According to AM05, HfTiFe4 in F-43m (remark: doubtful) has a volume per atom of 12.9 Å3/atom.
At the LDA level, CsZnAs in P6₃/mmc shows a c13 of 11.53 GPa, a c33 of 60.07 GPa, a c44 of 16.47 GPa, a Poisson's ratio from the Hill-averaged bulk and shear moduli of 0.234, a polycrystalline P-wave velocity of 3.655 km/s and a speed of sound (shear waves, polycrystal) of 2.154 km/s.
At the HSE06+D3(BJ) level, Zr2SiPTe2 in P-4m2 (remark: without LO-TO splitting) shows a highest Γ-point phonon frequency of 393 cm-1.
According to PBEsol, SrIr₂As₂ in I4/mmm has a volume per atom of 19.6 Å3/atom.